{"compound": "ZnInAlO4", "space_group": "Imma", "method": "DFT (PBEsol)", "K_0 [GPa]": 167}
{"compound": "ordered In0.75Al0.25Bi", "space_group": "P-4m2, #115", "method": "DFT (PBEsol)", "K_0 [GPa]": 37}